Calculated properties

| Crystal | Space group | Method | Remark | Result |
|---|---|---|---|---|
| tetragonal Ba2Hg | #139 | r2SCAN+rVV10 | - | width of the hyperbolic region 0.00 eV; mean imaginary dielectric constant ε₂ due to interband transitions at wavelengths of 800 to 2500 nm 22 |
| orthorhombic Mg2ZnGa | #38 | r2SCAN | - | width of the hyperbolic region 0.32 eV; mean imaginary dielectric constant ε₂ due to interband transitions at wavelengths of 800 to 2500 nm 19 |
| monoclinic Cu2Ga2SeS3 | #5 | r2SCAN | - | average Bader charge of Cu 0.51 e; average Bader charge of Ga 1.24 e; average Bader charge of Se -0.75 e; average Bader charge of S -0.91 e |
| monoclinic Cu2UO2(PO4)2 | #12 | r2SCAN | - | net magnetization 0.0 μB/atom |
| orthorhombic Ag3RhF8 | #21 | r2SCAN | - | DOS(EF) 0.25 per eV per atom |
| IrCuGa3 | C2/m | r2SCAN | - | mean Bader atomic volume of iridium 20.5 Å^3; mean Bader atomic volume of copper 13.6 Å^3; mean Bader atomic volume of gallium 14.3 Å^3 |
| tetragonal LaAuBi2 | #129 | r2SCAN+rVV10 | - | interband contribution to ε2 at 3 eV 14; interband contribution to ε2 at 5 eV 6.5 |
| CaAg2ZnGa | Imm2 | r2SCAN | - | average Bader charge of Ca 1.43 e; average Bader charge of Ag -0.55 e; average Bader charge of Zn -0.24 e; average Bader charge of Ga -0.10 e |
| rhombohedral Nb2CBi2 | #166 | r2SCAN+rVV10 | - | mean Bader atomic volume of niobium 14.1 Å^3; mean Bader atomic volume of carbon 12.0 Å^3; mean Bader atomic volume of bismuth 31.9 Å^3 |
| orthorhombic ZnInAlO4 | #63 | r2SCAN shifted to the HSE06 gap | - | index of refraction along a at a wavelength of 589 nm 1.86; n (E ∥ b, λ = 589 nm) 1.88; refractive index along the c axis at 589 nm 1.88 |
| cubic Sr6Mg2N | #225 | r2SCAN | - | shear modulus of elasticity 10.9 GPa; E-modulus 28.0 GPa; negative ratio of transverse to axial strain 0.28; ρ 2.89 g/cm3; bulk modulus under hydrostatic loading 21.3 GPa; universal anisotropy index A^U 2.1 |
| tetragonal Y2MgPt4Ga3 | #115 | r2SCAN | - | partial DOS of Y 4d states at EF per eV and Y atom 0.64; partial DOS of Pt 5d states at EF per eV and Pt atom 0.19; partial DOS of Ga 4s states at EF per eV and Ga atom 0.048; partial DOS of Ga 4p states at EF per eV and Ga atom 0.40 |
| MgCdTe2 | P3m1 | r2SCAN+rVV10 | elastically unstable | ρ 5.27 g/cm3 |
| orthorhombic La2Y2In3 | #65 | r2SCAN | - | nearest-neighbour bond length d(Y–In) 3.29 Å; nearest-neighbour bond length d(La–In) 3.37 Å |
| CaLa2Cu2 | P4/mbm | r2SCAN | - | mean Bader atomic volume of calcium 21.1 Å^3; mean Bader atomic volume of lanthanum 28.6 Å^3; mean Bader atomic volume of copper 28.9 Å^3 |
| trigonal LaPtCrO6 | #163 | HSE06 | - | calculated min. direct gap 1.07 eV |